Calculated properties

Compound; Symmetry; Functional; Remark; Result
CrBaCl4; I4/mcm; r2SCAN+rVV10; -; "maximum local magnetic moment 3.39 Bohr magnetons; net magnetization 0.00 T; energy gain of the FM state over the most stable alternative spin configuration -8 meV per magnetic atom"
ScCr2VO6; R3; r2SCAN+rVV10; -; "maximum local magnetic moment 2.41 Bohr magnetons; net magnetization 0.00 T; energy gain of the FM state over the most stable alternative spin configuration -25 meV per magnetic atom"
TiNiAl; P4122; r²SCAN; -; "maximum local magnetic moment 0.75 Bohr magnetons; net magnetization 0.30 T; absolute value of the spin polarization at EF 33 %; energy gain of the FM state over the most stable alternative spin configuration 13 meV per magnetic atom"
AlMnB4; P6/mmm; r²SCAN; -; "maximum local magnetic moment 3.38 Bohr magnetons; net magnetization 0.00 T; absolute value of the spin polarization at EF 0.0 %; energy gain of the FM state over the most stable alternative spin configuration -41.9 meV per magnetic atom"
Be4OsCo; Imm2; r²SCAN; -; "maximum local magnetic moment 1.02 Bohr magnetons; absolute value of the spin polarization at EF 7 %"
CuIrTi6; Pm-3; r²SCAN; -; "maximum local magnetic moment 0.34 Bohr magnetons; net magnetization 0.00 T; absolute value of the spin polarization at EF 0.0 %; energy gain of the FM state over the most stable alternative spin configuration -6 meV per magnetic atom"
ordered NiSe1.5S0.5; P2/m; r²SCAN; -; "maximum local magnetic moment 1.26 Bohr magnetons; net magnetization 0.00 T"
GaCo4Mn2P; R-3m; r²SCAN; -; "maximum local magnetic moment 3.10 Bohr magnetons; net magnetization 1.32 T; absolute value of the spin polarization at EF 93 %; energy gain of the FM state over the most stable alternative spin configuration 156 meV per magnetic atom"
V2TiS3; P63/mmc; GGA-PBE; -; "maximum local magnetic moment 0.52 Bohr magnetons; net magnetization 0.00 T; absolute value of the spin polarization at EF 0.0 %; energy gain of the FM state over the most stable alternative spin configuration -3 meV per magnetic atom"
TcPdBr6; R3; r2SCAN+rVV10; -; "maximum local magnetic moment 2.10 Bohr magnetons; net magnetization 0.05 T"
Ti6ScCl14; P1; r2SCAN+U+rVV10; -; "maximum local magnetic moment 1.71 Bohr magnetons; net magnetization 0.00 T; energy gain of the FM state over the most stable alternative spin configuration -33 meV per magnetic atom"
Co3FeMn; R3m; r²SCAN; -; "maximum local magnetic moment 3.35 Bohr magnetons; net magnetization 2.37 T; absolute value of the spin polarization at EF 44 %; energy gain of the FM state over the most stable alternative spin configuration 177 meV per magnetic atom"
Ni5Fe; C2/m; r²SCAN; -; "maximum local magnetic moment 3.11 Bohr magnetons; net magnetization 1.17 T; absolute value of the spin polarization at EF 65 %; energy gain of the FM state over the most stable alternative spin configuration 68 meV per magnetic atom"
Ti4Fe2As3; Amm2; GGA-PBE; -; "maximum local magnetic moment 1.64 Bohr magnetons; net magnetization 0.00 T; absolute value of the spin polarization at EF 0.0 %; energy gain of the FM state over the most stable alternative spin configuration -36 meV per magnetic atom"
EuPF7; Cm; r2SCAN+rVV10; the magnetic order is undecided; "maximum local magnetic moment 6.71 Bohr magnetons; net magnetization 0.70 T; energy gain of the FM state over the most stable alternative spin configuration 0.0 meV per magnetic atom"
Ni12Co2Fe3La2; R-3m; r²SCAN; -; "maximum local magnetic moment 2.91 Bohr magnetons; net magnetization 0.84 T; absolute value of the spin polarization at EF 48 %; energy gain of the FM state over the most stable alternative spin configuration 68.2 meV per magnetic atom"